Computed values

hexagonal GaN, S_N-V_N pair, ground-state structure at each charge state q by DD-r2SCAN (remark: the pair may not be bound; not checked against measurements) => trace of the relaxation volume tensor for q = +2, EF at the VBM 12.3 Å³, ΔV_rel (q = +2, EF = EC) 24.4 Å³, dE_f/dε_∥ ((001) biaxial strain, tension positive, charge state +2, EF = E_VBM) -267 meV/%, strain sensitivity of the defect formation energy under [100] uniaxial tensile stress, signed minimum over orientations (q = +2, Fermi level at VBM) -115 meV/%, max. dE_f/dε over orientations (uniaxial stress ∥ [100], tensile ε > 0, q = +2, EF = E_VBM) -69 meV/%
cubic In2O3, Ga_In-W_In pair, ground-state structure at each charge state q by DD-r2SCAN (remark: not checked against measurements) => trace of the relaxation volume tensor for q = +3, EF at the VBM -7.3 Å³, ΔV_rel (q = +3, EF = EC) 9.8 Å³, biaxial strain coefficient of the defect formation energy ((001) plane, tensile positive), lowest value over all orientations, charge state +3, Fermi energy at the valence-band edge 70 meV/%, upper bound over defect orientations of the formation energy change per unit tensile biaxial strain in the (001) plane, charge +3, Fermi level at VBM 93 meV/%, strain sensitivity of the defect formation energy under [110] uniaxial tensile stress, signed minimum over orientations (q = +3, Fermi level at VBM) 17 meV/%, max. dE_f/dε over orientations (uniaxial stress ∥ [110], tensile ε > 0, q = +3, EF = E_VBM) 36 meV/%
monoclinic ZrO2 in P2_1/c, N_O-Nb_Zr pair, ground-state structure at each charge state q by hybrid DFT (HSE06) (remark: not checked against measurements) => trace of the relaxation volume tensor for q = -1, EF at the VBM -0.2 Å³, ΔV_rel (q = -1, EF = EC) 0.4 Å³
wurtzite ZnO in P6_3mc, Br_O, ground-state structure at each charge state q by DFT (r2SCAN) (remark: not checked against measurements) => trace of the relaxation volume tensor for q = +1, EF at the VBM 17.9 Å³, ΔV_rel (q = +1, EF = EC) 19.5 Å³, dE_f/dε_∥ ((001) biaxial strain, tension positive, charge state +1, EF = E_VBM) -174 meV/%, strain derivative of the defect formation energy under uniaxial tension along [100], charge state +1, Fermi level at the VBM -46 meV/%